DFT results

hexagonal Au2ZrMg (space group P63/mmc) | DFT-r2SCAN | electronic density of states near the Fermi level (within about 0.2 eV): 0.403 states/eV per atom
LaIrNi (space group P-6m2) | GAM | minimum optical phonon frequency ω_min at the Γ point (imaginary modes negative): 90.79 cm⁻¹
orthorhombic InBPAs (space group Pmm2) | DFT-PBEsol | formation enthalpy: 0.1 eV atom⁻¹
hexagonal Al2AuAgO4 (space group P-6m2), +2% [0001] uniaxial strain | DFT-r2SCAN | unit-cell edge length a: 2.879 Å | unit-cell edge length c: 12.49 Å | D_calc: 7.832 g/cc | mean NN distance: 1.980 Å | shortest Ag nearest-neighbour distance: 2.151 Å | longest Ag–X distance (X = first-shell neighbor): 2.151 Å